N6 Nb3 Ti2 Zr1 (P3m1) by GGA-PBEsol → volumetric mass density 7.401 g/cm³, mean NN distance 2.157 Å, length of lattice vector a 3.065 Å, cell parameter along the c axis 15.16 Å, average Zr-site bond length (6 nearest neighbors) 2.232 Å
Cd2 O8 S1 Se1 (Amm2), (001) in-plane biaxial strain of -0.8% by PBE+D3(BJ) → average volume per atom 14 Å3/atom